According to harmonic transition-state theory on RPBE//rev-vdW-DF2, the reaction RhH(PF3)4* → RhH(PF3)3* + PF3* on Rh(111) precovered with 7.6 H per nm² (1.57 nm² cell) (remark: may be too fast, as any rise to the separated fragments isn't counted; the reactant is unbound in this method, so this means little) has a base-10 logarithm of the forward reaction rate constant in s⁻¹ at 200 °C of 12.4, a base-10 logarithm of the forward reaction rate constant in s⁻¹ at 300 °C of 12.4 and a base-10 logarithm of the forward reaction rate constant in s⁻¹ at 400 °C of 12.4.